DFT results

the gas-phase protolysis Mo(OH)3F3 + H2O → Mo(OH)4F2 + HF / ωB97X-D3(BJ) / r(Mo–O) for the bond formed in the first product 1.85 angstrom / Mayer bond order between the newly bonded Mo and O atoms in the first product 1.17 / charge on Mo in the first product from Hirshfeld population analysis 1.05 e / length of the newly formed H–F bond in the second product 0.93 angstrom / Mayer bond order between the newly bonded H and F atoms in the second product 0.97
first intermediate in the aqueous cleavage of the Mo-O bond of MoO2(OH)-OMoO2OH (a cluster model of MoO3) by oxalic acid, 3 further explicit waters, etchant at 1 mol/L, a path on which the metal first binds the new group; at this point: with the bond whole and a new group other than water on the metal / B3LYP-D4/C-PCM / r(Mo–O_leaving) 1.906 angstrom